Calculated properties

Formula & Symmetry & System & Method & Remark & Result \\
\hline
4H-SiC & P63mc & Li on Si's site, 4H polytype, quasi-cubic (k) Si site, neutral, 3 unpaired electrons & HSE06 (partly with r²SCAN force constants) + T-matrix & not checked against measurements; leaves out scattering by the defect's spin or reorientation; the change in the bonds probably reaches beyond the atoms calculated; from a small supercell, whose images affect the defect strongly & first (lowest) phonon-scattering resonance frequency, from phase shifts, whether sharp or broad 6.5 THz \\
(010)-oriented β-Ga$_2$O$_3$ with a hydroxylated surface, 5.8 terminal and 5.8 bridge-bonded OH per nm² & - & reaction OH* + tBuOH → OtBu* + H2O (surface group's replacement), periodic surface cell, 1.37 nm² & RPBE//r²SCAN+rVV10 & not checked against measurements & binding energy before reaction (negative if bound) 0.27 eV; energy change on going from the separated reactants to the separated products 0.54 eV; best-site reaction energy including product desorption, from separated reactants to separated products (best of the sites found) 0.46 eV; reaction energy to the adsorbed product state, referenced to the separated reactants, before desorption 0.36 eV; desorption energy of the volatile product 0.17 eV \\
reaction Al(CH3CH(CH2)CH3)2(CH3O)* → Al(CH3CH(CH2)CH3)2* + CH3O* on Al-terminated D023-ZrAl3(110) & - & - & RPBE//rev-vdW-DF2 & - & forward activation barrier from the adsorbed reactant 0.62 eV; transition-state energy referenced to the vapor-phase reactant -0.02 eV \\
glassy MgSiO$_3$ & - & reaction Mg-O + H2 → Mg-H + H-O of one molecule with one Mg-O bond, one representative bond of length 2.21 Å between the attacked Mg (bound to 5 O) and the departing O (bound to 2 Si and 1 Mg, at 90° and 120° to the bond) & r²SCAN+rVV10 & a learned potential made the glass; other bonds change too & ΔZPE of the pre-reaction complex (vs. free molecule + bare glass) 0.08 eV; ZPE-corrected minus uncorrected reaction energy (both measured from the free gas and the empty glass) 0.19 eV \\
monoclinic hafnium oxide & P2$_1$/c, monoclinic & W-Zr pair ($\mathrm{W_{Hf}}$–$\mathrm{Zr_{Hf}}$), charge +2, atom: W with 7 O at 1.87 to 2.19 Å, part of the defect & HSE06 ΔSCF on r²SCAN geometries & such values missed their lab check, which had only other elements & W 4f BE shift referenced to the tungsten-on-hafnium defect with charge +2 -0.02 eV \\
SiH$_3$CH$_3$ adsorbed on Co/Si-terminated CoSi(100) precovered with 1.9 ethylcyclopentadienyl groups per square nanometre & - & cell cross-section 1.56 nm^2 & RPBE//rev-vdW-DF2 & the same calculation in rev-vdW-DF2 missed its lab check on clean surfaces; it may split as it lands & ΔE$_{ads}$ (negative for stable adsorption) -0.25 eV \\
amorphous In-Ga oxide (In:Ga = 1:1) & - & In atom (bonded to 6 O; 3.93 Å from the defect) at an O vacancy (charge +2; the missing O was bonded to 3 In and 1 Ga; nearest metals In at 2.4 Å, In at 2.5 Å, Ga at 2.7 Å, In at 2.7 Å and Ga at 3.2 Å) & HSE06 on r²SCAN geometries & such values missed their lab check, which had only other elements; a learned potential made the glass; the structure isn't a minimum in HSE06 & nuclear quadrupole interaction constant C_Q(¹¹⁵In) 129 MHz \\
second saddle point on the aqueous H$_2$O$_2$ cleavage path of the Y-O bond of YF$_2$(H$_2$O)-OY(OH)$_2$(H$_2$O) (cluster model of Y$_2$O$_3$) with the H$_2$O$_2$ O-O bond unbroken & - & 3 further explicit waters, etchant at 1 mol/L, a path on which the metal first binds the new group; at this point: H transfer & ωB97M-V/SMD//B3LYP-D4 & - & Y(central)–O(leaving) Wiberg index 0.41; intrinsic atomic orbital partial charge on the central yttrium atom 1.47 e; IAO partial charge of the leaving oxygen atom -0.85 e \\